First-principles data

Task: estimate the r2SCAN result for the scandium zirconium phosphide ScZrP₂ (R3̄m).
Answer: net magnetic moment 0.00 μB/atom